First-principles data

BaB6 (Pm-3m); PBEsol; isotropic aggregate VP: 8.654 km/s; polycrystalline transverse sound velocity: 5.519 km/s; ΘD (elastic): 814.5 K; vs experiment: Debye temperature 824 K
PdPt3Al8 (Pm-3m); SevenNet-l3i5 (machine-learned potential); isotropic aggregate VP: 4.473 km/s; polycrystalline transverse sound velocity: 1.318 km/s; ΘD (elastic): 172.2 K